Computed values

Task: estimate the RPBE harmonic vibrations result for the Pt/Os/Pd(111) slab at T = 150 °C with an applied strain of −1%.
Answer: CO–metal stretching vibration frequency in the atop geometry 470 cm⁻¹ and ν_C–O (on-top CO) 2066 cm⁻¹

Q: What does VASP and PySCF (embedded CASSCF) give for Cs2KScF6:Cr³⁺ at 8 GPa?
A: The energy of the ²E state is 2.443 eV, the ⁴T_2 absorption energy is 1.910 eV, the Stokes shift of the ⁴T_2 emission is 0.298 eV and the hν_em is 1.613 eV.

Task: estimate the r2SCAN+D4 result for an AlOCl(001) slab (Pmmn).
Answer: surface formation energy 0.10 J/m2

Q: What does DFT (r2SCAN) give for Pd(IO3)2 (P-1)?
A: The calculated density is 5.17 g/cm^3, the energy relative to competing phases is 35 meV/atom and the E_coh is 2.90 eV atom⁻¹.

Q: What does DFT (PBE) give for the (100) surface of ZrNi2As (Fm-3m) (another cut, no spin) (remark: perhaps lowered by a distortion)?
A: The surface formation energy is 1.34 J/m2.

Q: What does r2SCAN+rVV10 give for TlGeF7 (P2/m)?
A: The total magnetic moment per atom is 0.00 Bohr magnetons per atom.

Q: What does DFT (r2SCAN) give for SrMgF4 (Cmc21)?
A: The formation energy from the elements is -4.04 eV atom⁻¹.

Task: estimate the DFT (r2SCAN) result for NiOsIr2 (I4/mmm).
Answer: formation energy from the elements 0.05 eV atom⁻¹